ordered NiS<sub>0.5</sub>Se<sub>0.5</sub> (No. 115), cell parameters taken from Pt<sub>2</sub>SSe by GAM (remark: doubtful) → largest local magnetic moment (spin contribution) 0.120 Bohr magnetons
ordered Ba<sub>0.25</sub>Sr<sub>0.75</sub>HfO<sub>3</sub> (No. 38) by MACE-MPA-0 (machine-learned potential) → frequency of the lowest Γ-point optical mode (negative values denote imaginary frequencies) -27.24 cm⁻¹
NbW2MoS8 (P3m1), -1.2% uniaxial strain along [1-100] by r²SCAN+rVV10 → DOS within ~0.4 eV of E<sub>F</sub> 0.194 states/eV per atom, energy difference ΔE with respect to the unstrained lattice 1.757 meV per atom, σ (uniaxial, tension positive) -2.556 GPa
KNiRhCl6 (P-31c) by DFT-r2SCAN → largest local magnetic moment (spin contribution) 1.603 Bohr magnetons
V<sub>5</sub>CuCo<sub>4</sub> (No. 123) by vdW-DF (remark: doubtful: it includes the strain energy of another functional's geometry) → heat of formation -0.03 eV per atom
Ba<sub>2</sub>FeTaO<sub>6</sub> (barium iron tantalate) (No. 123), cell parameters taken from Sr<sub>2</sub>FeTaO<sub>6</sub> by DFT-r2SCAN (remark: doubtful: the k-mesh, or the interpolation on it, may be too coarse) → largest local magnetic moment (spin contribution) 3.961 Bohr magnetons
CoPt<sub>7</sub> (No. 139), +0.8% (001) biaxial strain by PBEsol+DMFT → largest persistent d-electron local moment in the paramagnet 1.790 Bohr magnetons, highest instantaneous on-site magnetic moment of the d electrons 1.996 Bohr magnetons, effective mass enhancement 2.647
Fe<sub>5</sub>Pt<sub>4</sub>Ni (No. 123) by PET-OMat-S (machine-learned potential) → G<sub>Hill</sub> 119.4 GPa, Young's modulus (Voigt–Reuss–Hill average) 300.9 GPa, stiffness matrix element C11 419.5 GPa, stiffness matrix element C12 66.69 GPa, stiffness matrix element C13 153.9 GPa, stiffness matrix element C33 298.2 GPa
CuGe<sub>2</sub>P<sub>3</sub> (No. 44) by DFT (LDA) → mean atomic volume 18.5 Å³/atom
Si<sub>2</sub>H<sub>2</sub>Cl<sub>4</sub> (No. 14) by r²SCAN+D3(BJ) → mean atomic volume 23.0 Å³/atom
FeSbO4 (I41md), -2.4% biaxial strain in the (001) plane by DFT-HSE06 → mean atomic volume 10.7 Å³/atom
ordered Ga<sub>0.25</sub>Al<sub>0.75</sub>P<sub>0.5</sub>As<sub>0.5</sub> (No. 38) by DFT-r2SCAN → mean atomic volume 21.6 Å³/atom